Calculated properties

Formula  Symmetry  Case  experimental value  Theory  Remark  Result
monoclinic Al9Co3Sc2  C2/c, no. 15  (11-1) surface plane, no spin  -  r²SCAN  -  work function 4.1 eV
monoclinic Pd5Ge2  C2/c, no. 15  (11-2) surface plane  -  r²SCAN  -  surface energy 1.2 J/m²
AlTaO4  P42/n  -  AlTaO4 (alumotantite, Pbcn): density 7.47 g/cm³  r²SCAN  -  density 5.88 g/cm³; energy above competing phases 160 meV/atom; cohesive energy 6.87 eV/atom
hexagonal FeNbSb  P-62m, no. 189  -  -  r²SCAN  -  volume 17 Å³ per atom
FeMoO4Cl  P4/nmm  -  -  r2SCAN+U+rVV10  -  shear modulus 19 GPa; Young's modulus 50 GPa
S4O11  P21  -  -  r²SCAN  -  volume 15 Å³ per atom
rhombohedral Ta4Ca3O12F2  R-3m, no. 166  -  -  HSE06  -  volume 13 Å³ per atom
hexagonal Pd6RhCa  P63/mmc, no. 194  -  -  r²SCAN  -  density 10.37 g/cm³; energy above competing phases 53 meV/atom; cohesive energy 4.25 eV/atom; states at Fermi level 1.05 per eV per atom
orthorhombic Sc4AsTe3  Cmmm, no. 65  -  -  r2SCAN+rVV10  -  bulk modulus 73 GPa
triclinic InPb5Cs6Br18  P-1, no. 2  (-212) surface plane  -  r2SCAN+rVV10  perhaps lowered by a distortion  surface energy 0.2 J/m²
monoclinic VTaO4  P2/c, no. 13  -  -  r2SCAN+rVV10  -  largest atomic moment 1.49 μB; magnetisation 0.00 T; lead of parallel spins over the best other order -13 meV per magnetic atom
orthorhombic InMg4SbTe4  Imm2, no. 44  -  -  HSE06  -  net magnetic moment 0.0 μB per atom
orthorhombic Pd3AsS5  P212121, no. 19  -  -  r²SCAN  -  formation energy -0.3 eV per atom
TaFeIr2Al2  P-3m1  (11-20) surface  -  r²SCAN  -  surface energy 2.1 J/m²
triclinic Al2CaGeO6  P-1, no. 2  -  -  r²SCAN  -  volume 11 Å³ per atom
orthorhombic MgSiN2  Pna21  -  -  r²SCAN  -  formation energy -1.4 eV per atom